First-principles data

rubidium monosilicide (No. 156) | HSE06+D3(BJ) (remark: doubtful: differences from other cells or methods may come from unequal k-meshes, smearings or other settings) | density of states within about 0.2 eV of the Fermi level 0.246 states/eV per atom | mean Fermi velocity 4.683 10⁵ m/s
TiNb₂Si₂C₅ (No. 156) | r2SCAN meta-GGA | formation energy -0.2 eV/atom
Li₄In₃Ga (No. 123), in the Mg₄In₃Ga lattice | optB86b-vdW | density of states within about 0.2 eV of the Fermi level 0.360 states/eV per atom
V₂MoS₅Te (No. 156) | r2SCAN+rVV10 | formation energy -1.0 eV/atom
AcAg2BSe3S (P1) | r2SCAN meta-GGA | lowest optical phonon at the zone centre (negative if imaginary) 37.40 cm⁻¹
wurtzite SiGe (P63mc), at 4 GPa | MS0 | volume 20 Å³/atom
LuNi₄Ge (No. 216) | HSE12s | lowest optical phonon at the zone centre (negative if imaginary) 54.20 cm⁻¹
CsRbHfCl₄Br₂ (No. 119) | HSE06 hybrid DFT | highest zone-centre vibration of the computed cell 309.9 cm⁻¹
In4NP2As (Pm) | r2SCAN meta-GGA | mean distance from In to its nearest neighbour 2.302 Å
K₃NaMoWO₈ (No. 156), uniaxially strained by +1% along [112̄0], zero transverse strain | DFT (PBEsol) (remark: doubtful: the cells may differ in a second way, such as a distortion that only some of them made, so their differences needn't come from the stated change; without LO-TO splitting) | highest zone-center phonon frequency 939 cm-1
YMn₂Cd (No. 160) | MACE-MPA-0 (machine-learned potential) | formation energy 0.1 eV/atom
SnSi₂Ge₃ (No. 8), under biaxial strain of -1% in the (001) plane | LC-ωPBE | theoretical smallest direct gap 6.029 eV
CaZnOTe (No. 186) | r2SCAN meta-GGA | formation energy -1.8 eV/atom
FrNa₃I₄ (No. 65) | r2SCAN+D3(BJ)-ATM (remark: doubtful) | hole mass (harmonic mean over directions) 1.008 m_e
BaSr₃Cu₂O₄Se₂ (No. 107) | HSE06 hybrid DFT | density of states within about 0.4 eV of the Fermi level 0.172 states/eV per atom | energy of mixing from Ba2CuO2Se and Sr2CuO2Se in the P4/mmm structure 5.371 meV/atom
MgCd2HgS4 (I-42m), +1% biaxial strain in the (001) plane | DFT (PBEsol) | theoretical band gap 1.1 eV